Formula	Space group	Functional	μ_tot (excl. Dy 4f and Ho 4f moments) [μB per formula unit]
CeDyHo2N4	P2/m, monoclinic	r²SCAN	0.00